First-principles data

Compound; Space group; System; Method; Remark; Formation energy [eV/atom]
Pd₁₂SnBiAs₂; P2/m; -; SCAN+rVV10; doubtful: it includes the strain energy of another functional's geometry; -0.28
TaWCr₂; Fm3̄m; -; r2SCAN meta-GGA; -; 0.09
RuRhCoNi2; Cm; -; DFT (PBEsol); -; 0.08
Ba₂CPNBr₂; Cm; -; vdW-DF3-opt2; -; -1.41
HfTi₂Fe₃Rh₃Ga₃; Imm2; -; DFT-LDA; doubtful: it includes the strain energy of another functional's geometry; -0.71
LiFeSnPbO₆; R3; -; r2SCAN meta-GGA; doubtful: the run may have ended in a false, metastable or unconverged electronic or spin state; -1.56
V2CS2; P-3m1; sheet, 1 layer; DFT-LDA; doubtful: it includes the strain energy of another functional's geometry; -0.91
Li₃YAs₂; P3̄m1; -; r²SCAN+SOC; -; -1.17
Sn₄Ge₆SiC; Cm; -; DFT (PBEsol); -; 0.24
TaRhNi4; F-43m; -; HSE06 hybrid DFT; -; -0.20
CaZrAsPO8; Cm; -; HSE06 hybrid DFT; -; -2.64
YRhSb; F4̄3m; -; PET-OMat-S (machine-learned potential); -; -0.94